YLuV2O8 (space group I-4) by PBEsol -> hole mass (harmonic mean over directions) 2.048 m_e, shear modulus (Hill average) 61.73 GPa, Young's modulus (Hill average) 163.9 GPa, elastic constant C11 260.9 GPa, elastic constant C12 130.2 GPa
Al2CN2O2 (space group P63/mmc) by r2SCAN -> density 3.064 g/cm³, mean distance to the nearest neighbour 1.563 Å, lattice constant a 2.949 Å, lattice constant c 18.13 Å, mean distance from the Al site to its 7 nearest neighbours 2.127 Å
InGa3P2As2 (space group P3m1), P = 4 GPa by HSE06 -> volume 21.9 Å³/atom
LaGe2TaO8 (space group I-4) by PET-MAD-S 1.6 (machine-learned potential) -> volume 11.3 Å³/atom